Computed values

- CaAgBi (Cmc21, #36), neutral V_Ca center, 24-atom supercell: hybrid DFT (HSE06) calculated energy separation between the highest filled and lowest empty states 0.000 eV